DFT results

SrLa, thin film exposing the (11$\bar{2}$0) face, about 8 Å thick, with Ca for the outermost Sr | DFT-PBE | work function 2.82 eV
Zn$_5$Se$_2$Te$_3$ (R3m) | Stillinger-Weber (force field) | lowest optical phonon at the zone centre (negative if imaginary) 35.52 cm⁻¹
alpha-cristobalite GeO2 (P41212), N substituting for O, 1 in 16 | DFT-PBE | net spin moment of the cell 1 μB | largest spin moment on one atom 0.971 μB
PdAu$_2$ (I4/mmm), (001) surface plane, 18.1 Å film | WC | work function 5.25 eV